## bixbyite In2O3 (Ia-3), N on O's site next to Zn on In's site, charge -1, spin 1/2, on the In site with 6 O at a mean 2.19 Å, about C1 symmetry, nucleus: In with 1 N at 2.11 Å and 5 O at 2.20 to 2.23 Å, 2.11 Å from the atom with the most spin
PBEsol on HSE06 geometries results
CQ(¹¹⁵In): -204 MHz
spin-up minus spin-down electron count in the atom's Voronoi cell: -0.006 electrons